DFT results

According to r2SCAN, the recoil ejection of AlF(OH) from the surface of a-Al2O3 with OH (reconstructed) + 0.9 HF nm⁻² (T = 0 K, supercell area 1.11 nm², outward normal recoil of the whole AlF(OH) species, with its Al atom 2.05 Å deeper than the topmost atom and 2 Al–O bonds to the surface) (remark: a learned potential made the glass) has a mean Bader charge on the bonded O neighbors before the kick of -1.67 e.

At the r2SCAN level, the recoil ejection of HfBr from the surface of reconstructed clean m-HfO2(001) surface, subsequently with O exchanged for 2 Br (0.9 per nm²) (kick along the outward normal to the group HfBr as a whole with ligands that it shared with its neighbours, which has 4 Hf-O and 1 Hf-Br bonds to the surface and whose Hf lies 1.93 Å below the highest atom, 1.06 nm² cell at 0 K) shows a mean Bader charge on the bonded O neighbors before the kick of -1.29 e.